BrO6PtRb (P312), lattice parameters set to RbPtO6I values
functional: TASK
calculated band-gap energy: 1.57 eV